Formula & Case & Theory & Remark & Electron affinity (from the bulk band edge, polarization's positive face) [eV] & Electron affinity (from the bulk band edge, polarization's negative face) [eV] \\
\hline
a free-standing (001) film of 12 cation layers cut from polar orthorhombic (Pca21) HfO2 & polar axis c, with 1 × (F⁻ added on the positive face and O replaced by F on the negative face) per 26 Å² cell & one-shot HSE06 on r²SCAN+rVV10 orbitals and geometries & not checked against measurements; the k-mesh can miss a band edge & 1.49 & 1.86 \\
freestanding Hf$_{0.5}$Zr$_{0.5}$O$_{2}$ membrane with (001) faces and 6 cation layers, derived from the polar oIII polymorph (Pca2_1) & c is the polar axis, cation planes alternate between Hf and Zr, per 1×2 cell of 53 Å²: 3 × F⁻ addition on the positive surface, 3 × O-to-F exchange on the negative surface & one-shot HSE06 on r²SCAN+rVV10 orbitals and geometries & not checked against measurements; it may have no barrier to the lower form; only metastable; the k-mesh can miss a band edge & 2.60 & 2.75 \\
a free-standing (011) film of 8 cation layers cut from polar orthorhombic (Pca21) ZrO2 & polar axis c, with 3 NH3 taken up on each face per 38 Å² cell & r²SCAN+rVV10 & not checked against measurements; it may have no barrier to the lower form; some molecules are loosely bound and turn easily; sensitive to the arrangement of H; only metastable; the k-mesh can miss a band edge & 0.50 & 1.33 \\